Crystal; Symmetry; Case; Method; Remark; Result
tetragonal MgGeS2; P4/mmm, #123; -; DFT-PBEsol; -; "shear modulus (Hill average) 50.22 GPa; Young's modulus (Hill average) 123.2 GPa; elastic constant C11 143.4 GPa; elastic constant C12 59.48 GPa; elastic constant C13 23.25 GPa; elastic constant C33 175.8 GPa"
monoclinic In2BaO4; P2_1/m, #11; -; SevenNet-0 (machine-learned potential); -; "shear modulus (Hill average) 36.26 GPa; Young's modulus (Hill average) 96.70 GPa; Poisson's ratio (Hill average) 0.333; longitudinal speed of sound in a polycrystal 4.818 km/s; transverse speed of sound in a polycrystal 2.409 km/s; elastic Debye temperature 317.0 K"
Sn2Cd3Se2Te3; C2/m; -; PET-OMAD-S (machine-learned potential); -; "shear modulus (Hill average) 24.43 GPa; Young's modulus (Hill average) 63.23 GPa; Poisson's ratio (Hill average) 0.294; longitudinal speed of sound in a polycrystal 3.467 km/s; transverse speed of sound in a polycrystal 1.873 km/s; elastic Debye temperature 208.5 K"
tetragonal GaHgIr2; P4_2/mmc, #131; -; PET-OMAD-S (machine-learned potential); -; "shear modulus (Hill average) 63.30 GPa; Young's modulus (Hill average) 172.4 GPa; highest zone-centre vibration of the computed cell 246.1 cm⁻¹; energy relative to the Fm-3m order -67.40 meV/atom; Poisson's ratio (Hill average) 0.362; longitudinal speed of sound in a polycrystal 4.056 km/s"
tetragonal Fe3RuTi4; I4/mmm, #139; I4/mmm order with 50% unlike pairs; PET-OMat-S (machine-learned potential); -; "shear modulus (Hill average) 92.39 GPa; Young's modulus (Hill average) 237.2 GPa; highest zone-centre vibration of the computed cell 363.2 cm⁻¹; energy relative to the P4/mmm order 4.225 meV/atom; Poisson's ratio (Hill average) 0.284; longitudinal speed of sound in a polycrystal 6.549 km/s"
trigonal Sn2NiCoCu; P3m1, #156; -; MACE-MPA-0 (machine-learned potential); -; "shear modulus (Hill average) 39.13 GPa; Young's modulus (Hill average) 105.0 GPa; elastic constant C11 173.0 GPa; elastic constant C12 99.86 GPa; elastic constant C13 70.84 GPa; elastic constant C33 172.5 GPa"
orthorhombic SnCoCuSe4; Imma, #74; -; PET-OMat-S (machine-learned potential); -; "shear modulus (Hill average) 31.68 GPa; Young's modulus (Hill average) 82.39 GPa; Poisson's ratio (Hill average) 0.300; longitudinal speed of sound in a polycrystal 4.231 km/s; transverse speed of sound in a polycrystal 2.261 km/s; elastic Debye temperature 271.1 K"
Sr2YFeO6; Fm-3m; -; MACE-MPA-0+D3(BJ) (machine-learned potential); -; "shear modulus (Hill average) 60.89 GPa; Young's modulus (Hill average) 157.2 GPa; elastic constant C11 223.6 GPa; elastic constant C12 75.84 GPa; elastic constant C44 53.50 GPa; Poisson's ratio (Hill average) 0.291"
trigonal PtBaTeS6; P-31m, #162; -; PET-OMat-S (machine-learned potential); -; "shear modulus (Hill average) 8.27 GPa; Young's modulus (Hill average) 23.02 GPa; highest zone-centre vibration of the computed cell 339.2 cm⁻¹; energy relative to the P312 order 63.97 meV/atom; Poisson's ratio (Hill average) 0.392; longitudinal speed of sound in a polycrystal 3.249 km/s"
CrRuIr2; P4/mmm; on the lattice of NbRuIr2; MACE-MPA-0 (machine-learned potential); -; "shear modulus (Hill average) 161.7 GPa; Young's modulus (Hill average) 378.5 GPa; elastic constant C11 375.8 GPa; elastic constant C12 102.9 GPa; elastic constant C13 99.79 GPa; elastic constant C33 367.0 GPa"
Sc3PtMn2; P4/mmm; -; MACE-MPA-0 (machine-learned potential); -; "shear modulus (Hill average) 41.58 GPa; Young's modulus (Hill average) 105.7 GPa; elastic constant C11 114.4 GPa; elastic constant C12 62.68 GPa; elastic constant C13 55.24 GPa; elastic constant C33 115.5 GPa"
monoclinic Zn2Sr3P4; C2/m, #12; -; DFT-PBEsol; -; "shear modulus (Hill average) 38.66 GPa; Young's modulus (Hill average) 95.31 GPa; Poisson's ratio (Hill average) 0.233; longitudinal speed of sound in a polycrystal 5.076 km/s; transverse speed of sound in a polycrystal 2.996 km/s; elastic Debye temperature 351.8 K"
Mn2RuGa3; P4/mmm; -; PET-OMat-S (machine-learned potential); doubtful: it relaxed to a cell whose proportions differ from the given one's by over 8%; "shear modulus (Hill average) 25.92 GPa; Young's modulus (Hill average) 72.29 GPa; elastic constant C11 122.5 GPa; elastic constant C12 118.5 GPa; elastic constant C13 93.10 GPa; elastic constant C33 174.7 GPa"
trigonal B5AlP5As; P3m1, #156; -; PET-OMAD-S (machine-learned potential); -; "shear modulus (Hill average) 93.63 GPa; Young's modulus (Hill average) 227.9 GPa; elastic constant C11 254.4 GPa; elastic constant C12 65.55 GPa; elastic constant C13 56.43 GPa; elastic constant C33 353.2 GPa"
monoclinic PtPd2C2; C2, #5; -; PET-OMat-S (machine-learned potential); -; "shear modulus (Hill average) 43.63 GPa; Young's modulus (Hill average) 121.0 GPa; Poisson's ratio (Hill average) 0.386; longitudinal speed of sound in a polycrystal 4.572 km/s; transverse speed of sound in a polycrystal 1.967 km/s; elastic Debye temperature 283.5 K"
trigonal Pd2Ni7; P-31m, #162; -; EAM (force field); -; "shear modulus (Hill average) 62.45 GPa; Young's modulus (Hill average) 165.7 GPa; elastic constant C11 263.1 GPa; elastic constant C12 118.9 GPa; elastic constant C13 97.64 GPa; elastic constant C33 278.6 GPa"